{"compound": "Ni3CuAl4", "space_group": "P4/mmm", "system": "-1.5% uniaxial strain along [001]", "method": "PET-OMat-S (machine-learned potential)", "energy relative to the unstrained structure [meV/atom]": 0.717, "uniaxial stress (tension positive) [GPa]": -1.340}
{"compound": "ZrSn₃C₄", "space_group": "P4̄3m", "system": "+1.5% uniaxial strain along [001]", "method": "LDA", "remark": "doubtful: it includes the strain energy of another functional's geometry", "energy relative to the unstrained structure [meV/atom]": 2.598}
{"compound": "MgZn3O4", "space_group": "Pmm2", "system": "+1.5% biaxial strain in the (001) plane, other dimensions held", "method": "rigid-ion Morse (force field)", "energy relative to the unstrained structure [meV/atom]": 4.685, "avg. in-plane stress (+ = tension) [GPa]": 4.103}
{"compound": "MnFe₃", "space_group": "P2/m", "system": "+1.12% shear strain between [001] and [010]", "method": "MEAM (force field)", "energy relative to the unstrained structure [meV/atom]": 0.463, "stress in shear [GPa]": 1.117}